Relaxed structures from a DFT study of the C vacancy at the Si core of the Frank partial of vacancy type in SiC (P63mc)

They can include metastable forms and reference structures, such as a clean host or a free molecule. Learned potentials proposed many of the starting structures, and made any amorphous part.

The defect in the perfect supercell (C383Si384), relaxed in r2SCAN:
767
Lattice="15.992 -20.1532 0 15.992 20.1532 0 0 0 12.3107" pbc="T T T"
C 17.79 -15.682 0.036
Si 16.003 -15.108 0.022
C 10.668 -13.233 0.001
C 15.993 -13.221 0.006
C 21.323 -13.223 0.011
Si 14.218 -12.598 0.004
Si 19.548 -12.59 0.011
C 8.887 -10.704 -0.001
C 14.215 -10.703 0.003
C 19.547 -10.697 0.007
Si 10.664 -10.082 0
Si 15.992 -10.077 0.004
Si 21.323 -10.075 0.006
C 10.662 -8.191 0
C 15.991 -8.188 0.004
C 21.323 -8.187 0.002
Si 7.106 -7.557 0
Si 12.438 -7.559 0.002
Si 17.768 -7.557 0.003
Si 23.099 -7.557 0
C 7.104 -5.662 0.001
C 12.436 -5.664 0.002
C 17.768 -5.662 0.001
Si 10.659 -5.04 0.002
Si 15.991 -5.039 0.002
C 10.658 -3.151 0.002
C 15.991 -3.15 0.001
C 5.324 -3.147 -0.001
Si 8.881 -2.519 0.002
Si 14.213 -2.52 0.002
Si 19.545 -2.519 -0.001
C 8.88 -0.624 0.005
C 14.214 -0.625 0.002
Si 5.32 0.003 0.005
Si 10.658 -0.001 0.004
Si 15.991 -0.001 0.001
C 5.318 1.892 0.019
C 10.659 1.888 0.005
C 15.992 1.888 0.001
Si 7.1 2.521 0.01
Si 12.437 2.518 0.003
Si 17.77 2.518 -0.001
C 7.106 4.415 0.01
C 12.438 4.413 0.003
C 28.44 4.401 0.009
Si 5.33 5.042 0.015
Si 10.661 5.037 0.005
Si 15.993 5.037 0
Si 26.663 5.031 0
C 10.662 6.925 0.004
C 15.994 6.925 -0.001
Si 8.885 7.557 0.006
Si 14.216 7.556 0.001
Si 24.882 7.554 -0.001
C 8.885 9.451 0.004
Si 10.662 10.074 0.001
Si 21.324 10.076 -0.001
C 21.322 11.966 -0.001
Si 17.683 -17.545 0.179
C 0.838 -0.528 1.444
Si 15.298 -17.547 1.546
Si 13.335 -15.109 1.546
C 13.329 -13.222 1.543
Si 11.553 -12.596 1.54
Si 16.883 -12.589 1.549
C 11.551 -10.701 1.541
C 16.881 -10.697 1.545
C 22.211 -10.699 1.545
Si 7.998 -10.079 1.538
Si 13.327 -10.078 1.542
Si 18.658 -10.074 1.546
C 7.996 -8.189 1.538
C 13.327 -8.189 1.541
C 18.657 -8.186 1.543
C 23.988 -8.189 1.539
Si 9.773 -7.559 1.539
Si 15.103 -7.557 1.542
Si 20.434 -7.556 1.541
Si 25.765 -7.559 1.536
C 9.771 -5.663 1.54
C 15.102 -5.663 1.541
C 20.433 -5.662 1.538
C 25.764 -5.665 1.533
Si 7.993 -5.038 1.539
Si 13.325 -5.039 1.541
Si 18.656 -5.038 1.539
Si 23.987 -5.039 1.535
C 13.324 -3.151 1.54
C 23.988 -3.15 1.533
C 29.317 -3.158 1.527
C 2.646 -3.127 1.528
C 7.991 -3.149 1.54
C 18.656 -3.15 1.538
Si 6.213 -2.516 1.539
Si 11.547 -2.519 1.541
Si 16.879 -2.519 1.539
Si 22.211 -2.519 1.535
Si 27.546 -2.518 1.526
C 6.212 -0.621 1.542
C 11.547 -0.625 1.543
C 16.88 -0.624 1.539
C 22.213 -0.624 1.535
C 27.554 -0.617 1.524
Si 2.646 0.025 1.524
Si 7.99 0.001 1.544
Si 13.325 -0.001 1.541
Si 18.658 -0.001 1.538
Si 23.991 -0.001 1.532
Si 29.341 0.003 1.51
C 7.992 1.889 1.547
C 13.325 1.887 1.542
C 18.659 1.888 1.537
C 23.998 1.887 1.533
C 29.442 1.896 1.481
Si 9.77 2.519 1.545
Si 15.103 2.518 1.54
Si 20.437 2.519 1.536
Si 25.779 2.516 1.528
C 9.773 4.414 1.544
C 15.104 4.413 1.539
C 20.437 4.413 1.536
C 25.772 4.41 1.536
Si 7.996 5.038 1.548
Si 13.327 5.036 1.541
Si 18.66 5.037 1.537
Si 23.994 5.035 1.536
C 7.996 6.927 1.546
C 13.328 6.925 1.54
C 18.66 6.926 1.537
C 23.993 6.924 1.538
Si 6.22 7.56 1.549
Si 11.55 7.556 1.542
Si 16.882 7.556 1.538
Si 22.215 7.556 1.537
C 11.55 9.451 1.54
C 16.882 9.451 1.536
C 22.213 9.451 1.537
Si 7.996 10.076 1.542
Si 13.328 10.074 1.537
Si 18.658 10.076 1.536
C 13.327 11.963 1.534
C 18.656 11.966 1.535
Si 15.104 12.595 1.533
Si 20.431 12.6 1.536
C 15.102 14.49 1.528
C 20.426 14.499 1.536
Si 13.324 15.11 1.53
Si 18.647 15.127 1.532
Si 16.857 17.678 1.493
C 15.119 -15.683 1.574
Si 18.673 -15.088 1.571
C 18.664 -13.208 1.559
C 2.689 1.905 1.597
Si 4.452 2.531 1.565
C 4.45 4.424 1.56
Si 15.988 -20.13 3.044
Si 28.489 2.522 3.046
C 15.993 17.024 3.049
C 16.025 -18.25 3.118
Si 17.796 -17.624 3.131
C 17.779 -15.728 3.103
Si 16.006 -15.09 3.109
C 10.667 -13.23 3.078
C 16 -13.209 3.095
C 21.326 -13.222 3.091
Si 14.218 -12.592 3.084
Si 19.55 -12.585 3.095
C 8.886 -10.703 3.077
C 14.216 -10.698 3.082
C 19.548 -10.693 3.088
Si 10.662 -10.078 3.079
Si 15.993 -10.075 3.085
Si 21.324 -10.074 3.085
C 10.661 -8.189 3.079
C 15.992 -8.187 3.082
C 21.323 -8.186 3.08
Si 7.106 -7.557 3.077
Si 12.438 -7.558 3.08
Si 17.769 -7.556 3.082
Si 23.1 -7.557 3.077
C 7.104 -5.661 3.077
C 12.437 -5.663 3.08
C 17.768 -5.662 3.079
C 23.099 -5.662 3.074
Si 5.326 -5.035 3.076
Si 10.659 -5.039 3.079
Si 15.991 -5.039 3.079
Si 21.322 -5.038 3.076
Si 26.653 -5.039 3.069
C 10.658 -3.15 3.08
C 15.99 -3.15 3.079
C 5.322 -3.146 3.075
C 21.322 -3.15 3.074
C 26.654 -3.149 3.066
Si 3.543 -2.51 3.07
Si 8.88 -2.519 3.08
Si 14.213 -2.519 3.079
Si 19.545 -2.519 3.076
Si 24.878 -2.518 3.07
C 3.536 -0.615 3.068
C 8.88 -0.623 3.082
C 14.213 -0.625 3.08
C 19.547 -0.624 3.076
C 24.884 -0.623 3.068
C 30.21 -0.618 3.056
Si 5.322 0.004 3.08
Si 10.658 -0.001 3.082
Si 15.991 -0.001 3.078
Si 21.324 -0.001 3.074
Si 26.665 0 3.062
C 5.337 1.892 3.099
C 10.659 1.888 3.084
C 15.992 1.888 3.078
C 21.327 1.888 3.073
C 26.692 1.889 3.053
Si 7.111 2.521 3.092
Si 12.437 2.518 3.081
Si 17.77 2.519 3.076
Si 23.106 2.518 3.07
C 7.111 4.416 3.089
C 12.438 4.413 3.08
C 17.77 4.413 3.076
C 23.104 4.413 3.074
C 28.444 4.413 3.077
Si 5.337 5.044 3.096
Si 10.661 5.037 3.083
Si 15.993 5.037 3.078
Si 21.326 5.037 3.075
Si 26.663 5.034 3.074
C 10.662 6.925 3.082
C 15.993 6.925 3.077
C 21.326 6.926 3.076
Si 8.885 7.557 3.084
Si 14.216 7.556 3.078
Si 19.548 7.557 3.076
Si 24.881 7.555 3.077
C 8.885 9.452 3.081
C 14.216 9.451 3.076
C 19.547 9.452 3.075
Si 10.662 10.074 3.078
Si 15.993 10.075 3.075
Si 21.324 10.076 3.075
C 10.661 11.963 3.075
C 15.993 11.964 3.071
C 21.322 11.966 3.075
Si 12.438 12.593 3.073
Si 17.768 12.599 3.072
C 12.436 14.487 3.069
C 17.766 14.496 3.071
Si 15.992 15.126 3.06
Si 14.214 17.639 3.06
Si 15.113 -17.625 4.627
C 15.111 -15.732 4.635
Si 13.334 -15.114 4.621
Si 18.665 -15.108 4.64
C 13.33 -13.226 4.621
C 18.662 -13.221 4.633
Si 11.553 -12.597 4.618
Si 16.886 -12.587 4.634
C 11.551 -10.702 4.618
C 16.883 -10.695 4.627
C 22.212 -10.699 4.624
Si 7.997 -10.078 4.616
Si 13.328 -10.077 4.621
Si 18.659 -10.072 4.626
C 7.996 -8.189 4.616
C 13.326 -8.189 4.62
C 18.657 -8.185 4.621
C 23.988 -8.189 4.616
Si 9.772 -7.558 4.618
Si 15.103 -7.558 4.621
Si 20.434 -7.556 4.619
Si 25.765 -7.559 4.613
C 9.77 -5.663 4.618
C 15.102 -5.663 4.619
C 20.433 -5.662 4.615
C 25.764 -5.664 4.609
Si 7.993 -5.038 4.617
Si 13.325 -5.04 4.619
Si 18.656 -5.038 4.617
Si 23.987 -5.039 4.611
C 13.324 -3.151 4.619
C 23.988 -3.15 4.609
C 29.318 -3.15 4.599
C 2.662 -3.147 4.609
C 7.991 -3.149 4.617
C 18.656 -3.15 4.616
Si 6.213 -2.517 4.616
Si 11.546 -2.519 4.619
Si 16.879 -2.519 4.617
Si 22.211 -2.519 4.612
Si 27.542 -2.52 4.604
C 0.888 -0.619 4.582
C 6.212 -0.623 4.619
C 11.546 -0.624 4.621
C 16.88 -0.624 4.617
C 22.214 -0.624 4.611
C 27.546 -0.625 4.603
Si 2.664 0.003 4.617
Si 7.991 0 4.622
Si 13.324 -0.001 4.619
Si 18.657 -0.001 4.615
Si 23.993 -0.001 4.607
Si 29.323 0 4.597
C 7.996 1.889 4.63
C 13.325 1.887 4.62
C 18.659 1.888 4.614
C 24.002 1.888 4.604
C 29.334 1.889 4.603
Si 4.452 2.523 4.641
Si 9.772 2.519 4.625
Si 15.103 2.518 4.618
Si 20.437 2.519 4.612
Si 25.785 2.518 4.599
C 4.447 4.418 4.634
C 9.774 4.413 4.623
C 15.104 4.413 4.617
C 20.437 4.413 4.614
C 25.773 4.412 4.612
Si 7.998 5.038 4.627
Si 13.327 5.036 4.619
Si 18.66 5.037 4.615
Si 23.994 5.036 4.612
C 7.997 6.927 4.625
C 13.328 6.925 4.618
C 18.66 6.926 4.615
C 23.992 6.925 4.615
Si 6.221 7.56 4.628
Si 11.551 7.556 4.62
Si 16.882 7.556 4.615
Si 22.215 7.556 4.615
C 11.551 9.451 4.617
C 16.882 9.451 4.614
C 22.213 9.452 4.614
Si 7.997 10.076 4.62
Si 13.328 10.074 4.615
Si 18.659 10.076 4.613
C 13.328 11.963 4.611
C 18.657 11.966 4.612
Si 15.104 12.597 4.608
Si 20.434 12.597 4.614
C 15.104 14.494 4.601
C 20.432 14.492 4.614
Si 13.326 15.114 4.604
Si 18.655 15.117 4.611
Si 16.878 17.64 4.595
C 2.681 1.891 4.656
Si 26.652 -5.042 6.146
C 26.652 -3.153 6.142
Si 24.875 -2.521 6.147
C 24.877 -0.626 6.146
C 30.207 -0.628 6.135
Si -0.001 -0.003 6.127
Si 21.323 -0.001 6.149
Si 26.654 -0.004 6.141
C 21.327 1.888 6.149
C 26.658 1.885 6.142
Si 23.106 2.518 6.145
Si 28.433 2.516 6.14
C 15.992 11.964 6.148
Si 12.438 12.593 6.149
C 12.437 14.487 6.143
C 17.768 14.49 6.149
Si 15.991 15.112 6.141
C 15.99 16.999 6.133
Si 14.214 17.63 6.138
C 15.995 -18.267 6.156
Si 17.771 -17.634 6.183
C 17.772 -15.738 6.176
Si 15.996 -15.115 6.177
C 10.665 -13.229 6.156
C 15.995 -13.227 6.169
C 21.324 -13.225 6.168
Si 14.218 -12.598 6.162
Si 19.548 -12.594 6.171
C 8.886 -10.702 6.155
C 14.216 -10.703 6.16
C 19.547 -10.699 6.165
Si 10.663 -10.079 6.157
Si 15.993 -10.078 6.165
Si 21.323 -10.076 6.162
C 10.661 -8.19 6.157
C 15.992 -8.189 6.161
C 21.322 -8.188 6.158
Si 7.107 -7.558 6.155
Si 12.438 -7.559 6.159
Si 17.768 -7.556 6.16
Si 23.099 -7.558 6.155
C 7.106 -5.663 6.155
C 12.436 -5.664 6.158
C 17.767 -5.662 6.157
C 23.098 -5.663 6.151
Si 5.329 -5.039 6.154
Si 10.659 -5.04 6.157
Si 15.99 -5.039 6.157
Si 21.322 -5.039 6.153
C 10.658 -3.151 6.158
C 15.99 -3.15 6.156
C 21.322 -3.15 6.151
C 5.328 -3.15 6.155
Si 3.551 -2.519 6.151
Si 8.88 -2.519 6.158
Si 14.213 -2.519 6.157
Si 19.545 -2.519 6.154
C 3.552 -0.625 6.155
C 8.878 -0.624 6.162
C 14.213 -0.625 6.158
C 19.546 -0.624 6.153
Si 5.328 0.001 6.162
Si 10.657 -0.001 6.16
Si 15.991 -0.001 6.156
C 5.333 1.889 6.178
C 10.657 1.888 6.164
C 15.992 1.888 6.156
Si 7.107 2.52 6.17
Si 12.436 2.518 6.16
Si 17.77 2.519 6.154
C 7.109 4.414 6.167
C 12.438 4.413 6.159
C 17.771 4.413 6.154
C 23.105 4.413 6.151
C 28.436 4.411 6.156
Si 5.333 5.039 6.172
Si 10.661 5.036 6.161
Si 15.993 5.036 6.155
Si 21.327 5.037 6.152
Si 26.659 5.035 6.153
C 10.662 6.925 6.16
C 15.994 6.925 6.154
C 21.326 6.925 6.154
Si 8.886 7.557 6.162
Si 14.216 7.556 6.156
Si 19.549 7.557 6.153
Si 24.88 7.556 6.155
C 8.885 9.451 6.159
C 14.216 9.45 6.154
C 19.547 9.452 6.152
Si 10.662 10.074 6.156
Si 15.993 10.075 6.152
Si 21.324 10.075 6.153
C 10.661 11.963 6.152
C 21.323 11.964 6.153
Si 17.769 12.595 6.151
Si 15.097 -17.643 7.685
C 15.106 -15.751 7.712
Si 13.332 -15.123 7.7
Si 18.658 -15.118 7.715
C 13.33 -13.234 7.699
C 18.659 -13.229 7.71
Si 11.554 -12.6 7.696
Si 16.879 -12.608 7.713
C 11.552 -10.705 7.695
C 16.88 -10.709 7.705
C 22.212 -10.701 7.701
Si 7.998 -10.079 7.694
Si 13.328 -10.082 7.699
Si 18.656 -10.078 7.703
C 7.996 -8.19 7.694
C 13.327 -8.192 7.698
C 18.656 -8.189 7.698
C 23.987 -8.19 7.694
Si 9.773 -7.56 7.696
Si 15.102 -7.558 7.698
Si 20.433 -7.558 7.696
Si 25.764 -7.56 7.69
C 9.771 -5.664 7.696
C 15.102 -5.663 7.697
C 20.433 -5.663 7.693
C 25.763 -5.667 7.685
Si 7.994 -5.039 7.695
Si 13.325 -5.04 7.697
Si 18.656 -5.039 7.695
Si 23.987 -5.041 7.688
C 2.665 -3.153 7.689
C 13.324 -3.151 7.696
C 23.985 -3.153 7.686
C 29.314 -3.158 7.675
C 7.992 -3.15 7.696
C 18.656 -3.15 7.693
Si 6.214 -2.518 7.696
Si 11.547 -2.52 7.697
Si 16.879 -2.519 7.695
Si 22.209 -2.52 7.689
Si 27.538 -2.525 7.681
C 0.89 -0.642 7.652
C 6.212 -0.622 7.703
C 11.547 -0.625 7.698
C 16.88 -0.624 7.695
C 22.209 -0.626 7.688
C 27.537 -0.631 7.679
Si 2.661 -0.003 7.694
Si 7.989 0 7.703
Si 13.325 -0.001 7.697
Si 18.658 -0.001 7.692
Si 23.985 -0.003 7.684
Si 29.314 -0.009 7.673
C 2.661 1.885 7.724
C 7.986 1.888 7.712
C 13.326 1.887 7.698
C 18.66 1.888 7.692
C 23.988 1.886 7.684
C 29.315 1.879 7.677
Si 4.435 2.518 7.716
Si 9.767 2.518 7.705
Si 15.104 2.518 7.695
Si 20.439 2.518 7.69
Si 25.764 2.516 7.681
C 4.442 4.413 7.71
C 9.771 4.413 7.701
C 15.104 4.413 7.695
C 20.438 4.413 7.691
C 25.771 4.411 7.692
Si 7.995 5.037 7.705
Si 13.327 5.036 7.697
Si 18.66 5.037 7.692
Si 23.994 5.036 7.692
C 7.997 6.926 7.702
C 13.328 6.925 7.695
C 18.66 6.925 7.693
C 23.992 6.924 7.693
Si 6.22 7.557 7.705
Si 11.551 7.556 7.697
Si 16.882 7.556 7.693
Si 22.215 7.556 7.693
C 11.55 9.45 7.695
C 16.882 9.451 7.691
C 22.213 9.451 7.693
Si 7.996 10.075 7.698
Si 13.327 10.073 7.692
Si 18.659 10.075 7.691
C 13.326 11.961 7.688
C 18.657 11.963 7.69
Si 15.103 12.591 7.686
Si 20.434 12.595 7.692
C 15.101 14.485 7.68
C 20.433 14.489 7.692
Si 13.324 15.108 7.681
Si 18.657 15.112 7.689
Si 16.879 17.622 7.671
C 15.993 -18.302 9.189
C 10.667 -13.234 9.234
C 21.323 -13.228 9.245
Si 14.219 -12.611 9.242
Si 19.547 -12.593 9.245
C 8.887 -10.704 9.233
C 14.217 -10.711 9.238
C 19.547 -10.699 9.24
Si 10.665 -10.083 9.235
Si 15.992 -10.08 9.24
Si 21.323 -10.076 9.239
C 10.662 -8.192 9.235
C 15.991 -8.19 9.237
C 21.322 -8.188 9.235
Si 7.107 -7.558 9.233
Si 12.438 -7.56 9.236
Si 17.767 -7.558 9.236
Si 23.099 -7.558 9.233
C 7.105 -5.663 9.233
C 12.436 -5.664 9.235
C 17.767 -5.663 9.234
C 23.099 -5.663 9.229
Si 5.328 -5.038 9.232
Si 10.659 -5.04 9.235
Si 15.99 -5.039 9.235
Si 21.322 -5.039 9.231
Si 26.65 -5.046 9.223
C 10.658 -3.151 9.235
C 15.991 -3.15 9.234
C 21.322 -3.151 9.23
C 26.647 -3.159 9.218
C 5.325 -3.148 9.233
Si 3.546 -2.516 9.232
Si 8.881 -2.519 9.236
Si 14.213 -2.52 9.235
Si 19.545 -2.519 9.232
Si 24.872 -2.523 9.223
C 3.541 -0.617 9.242
C 8.88 -0.624 9.239
C 14.214 -0.625 9.235
C 19.546 -0.625 9.231
C 24.868 -0.629 9.221
C 30.199 -0.64 9.209
Si 5.318 0.001 9.244
Si 10.658 -0.001 9.238
Si 15.992 -0.001 9.234
Si 21.323 -0.002 9.229
Si 26.641 -0.008 9.214
C 10.658 1.887 9.24
C 15.993 1.888 9.233
C 21.326 1.887 9.229
C 26.646 1.881 9.217
Si 12.436 2.518 9.237
Si 17.771 2.518 9.232
Si 23.105 2.517 9.227
Si 28.423 2.508 9.212
C 7.103 4.413 9.245
C 12.438 4.413 9.236
C 17.771 4.413 9.232
C 23.105 4.412 9.23
C 28.44 4.4 9.238
Si 5.327 5.036 9.249
Si 10.661 5.037 9.239
Si 15.994 5.036 9.233
Si 21.327 5.036 9.231
Si 26.662 5.031 9.234
C 10.662 6.925 9.237
C 15.994 6.925 9.232
C 21.326 6.925 9.232
Si 8.885 7.557 9.239
Si 14.216 7.555 9.233
Si 19.548 7.556 9.232
Si 24.882 7.554 9.233
C 14.216 9.45 9.231
C 8.885 9.451 9.237
C 19.547 9.451 9.231
Si 10.661 10.073 9.234
Si 15.993 10.074 9.23
Si 21.324 10.075 9.231
C 10.66 11.962 9.23
C 15.992 11.962 9.227
C 21.323 11.963 9.231
Si 12.437 12.59 9.226
Si 17.769 12.593 9.228
C 12.435 14.483 9.22
C 17.767 14.487 9.227
Si 15.988 15.105 9.219
C 15.986 16.989 9.209
Si 14.209 17.62 9.213
Si 15.992 20.122 9.178
Si 17.75 -17.643 9.264
C 17.774 -15.75 9.255
Si 15.995 -15.163 9.269
C 15.99 -13.256 9.255
C 5.298 1.89 9.268
Si 7.089 2.519 9.254
C 0.885 -0.663 10.706
C 27.513 -0.644 10.748
Si 29.277 -0.033 10.74
C 29.277 1.85 10.742
Si 16.875 17.614 10.746
Si 15.103 -17.862 10.773
C 15.135 -15.855 10.831
Si 13.352 -15.164 10.788
Si 18.661 -15.107 10.79
C 13.343 -13.258 10.778
C 18.659 -13.22 10.782
Si 11.561 -12.612 10.774
Si 16.881 -12.597 10.781
C 11.556 -10.712 10.773
C 16.881 -10.701 10.777
C 22.212 -10.7 10.778
Si 7.998 -10.079 10.771
Si 13.329 -10.081 10.774
Si 18.658 -10.076 10.778
C 7.996 -8.19 10.772
C 13.327 -8.191 10.774
C 18.657 -8.188 10.775
C 23.988 -8.189 10.772
Si 9.772 -7.559 10.773
Si 15.103 -7.558 10.775
Si 20.434 -7.557 10.774
Si 25.764 -7.56 10.769
C 9.77 -5.664 10.773
C 15.102 -5.663 10.774
C 20.433 -5.662 10.771
C 25.764 -5.665 10.765
Si 7.993 -5.039 10.773
Si 13.325 -5.04 10.774
Si 18.656 -5.039 10.772
Si 23.987 -5.04 10.767
C 2.662 -3.156 10.767
C 13.325 -3.151 10.774
C 18.657 -3.15 10.771
C 23.987 -3.152 10.766
C 29.308 -3.165 10.75
C 7.992 -3.15 10.774
Si 6.214 -2.517 10.773
Si 11.547 -2.52 10.774
Si 16.879 -2.519 10.772
Si 22.21 -2.52 10.768
Si 27.53 -2.533 10.756
C 6.212 -0.622 10.778
C 11.547 -0.625 10.776
C 16.88 -0.625 10.772
C 22.211 -0.625 10.768
Si 2.636 0.004 10.782
Si 7.99 -0.001 10.778
Si 13.325 -0.001 10.774
Si 18.658 -0.001 10.771
Si 23.989 -0.003 10.765
C 7.989 1.888 10.783
C 13.326 1.887 10.775
C 18.66 1.888 10.77
C 23.995 1.886 10.767
Si 4.391 2.523 10.818
Si 9.768 2.519 10.779
Si 15.104 2.518 10.773
Si 20.438 2.518 10.769
Si 25.775 2.514 10.765
C 4.436 4.415 10.791
C 9.771 4.413 10.778
C 15.104 4.413 10.772
C 20.437 4.413 10.77
C 25.772 4.409 10.771
Si 7.994 5.038 10.781
Si 13.327 5.036 10.774
Si 18.66 5.037 10.77
Si 23.994 5.034 10.77
C 7.996 6.926 10.779
C 13.328 6.925 10.773
C 18.66 6.925 10.771
C 23.992 6.923 10.771
Si 6.22 7.559 10.781
Si 11.551 7.556 10.775
Si 16.882 7.556 10.771
Si 22.215 7.556 10.771
C 11.55 9.45 10.773
C 16.882 9.451 10.769
C 22.213 9.451 10.771
Si 7.996 10.076 10.775
Si 13.327 10.073 10.77
Si 18.658 10.075 10.77
C 13.326 11.961 10.767
C 18.657 11.964 10.768
Si 15.103 12.592 10.765
Si 20.434 12.595 10.77
C 15.101 14.485 10.761
C 20.433 14.489 10.77
Si 13.322 15.104 10.758
Si 18.656 15.111 10.767
C 2.56 1.897 10.86
Si 31.873 0.051 12.114
C 23.099 -5.663 12.307
Si 5.326 -5.036 12.309
Si 21.322 -5.039 12.309
Si 26.652 -5.042 12.304
C 21.322 -3.15 12.308
C 26.651 -3.154 12.303
Si 3.546 -2.512 12.305
Si 24.876 -2.521 12.304
C 30.157 -0.664 12.27
C 3.541 -0.616 12.309
C 19.546 -0.624 12.309
C 24.877 -0.626 12.304
Si 21.324 -0.001 12.307
Si 26.655 -0.005 12.299
C 21.327 1.888 12.307
C 26.671 1.883 12.305
Si 23.106 2.517 12.306
Si 28.459 2.508 12.299
C 17.771 4.413 12.309
C 23.104 4.412 12.308
Si 21.327 5.036 12.308
C 21.326 6.925 12.309
Si 19.548 7.557 12.309
C 14.216 9.45 12.309
C 19.547 9.452 12.309
Si 15.993 10.074 12.308
C 10.661 11.962 12.308
C 15.992 11.963 12.305
Si 12.438 12.592 12.306
Si 17.768 12.596 12.307
C 12.436 14.486 12.302
C 17.766 14.491 12.305
Si 15.989 15.111 12.299
C 15.981 17 12.286
Si 14.2 17.613 12.288
